Computed values

TiAl3-type Pd3Tl in I4/mmm by PBEsol with the coupling to phonons, with spin-orbit coupling → Sommerfeld constant γ calculated with spin-orbit interaction 4.11 mJ/(mol K²)
InPb3 in Pm-3m by PBEsol with the coupling to phonons, with spin-orbit coupling → Sommerfeld constant γ calculated with spin-orbit interaction 17.82 mJ/(mol K²)
ThPo in Pm-3m, cubic by PBEsol with the coupling to phonons, with spin-orbit coupling → Sommerfeld constant γ calculated with spin-orbit interaction 2.46 mJ/(mol K²)
NbPbS2 in P-6m2, hexagonal by PBEsol with the coupling to phonons, with spin-orbit coupling → Sommerfeld constant γ calculated with spin-orbit interaction 4.96 mJ/(mol K²)